Zr2VC3 (space group Immm), on the lattice of Zr2TiC3 by r2SCAN → computed band gap 0.00 eV
SO2 (space group Aea2) by HSE06+D3 → computed band gap 4.54 eV